{"compound": "Au₅Cu₂", "space_group": "No. 15", "method": "PET-OMAD-S (machine-learned potential)", "atomic volume [A^3/atom]": 15.5}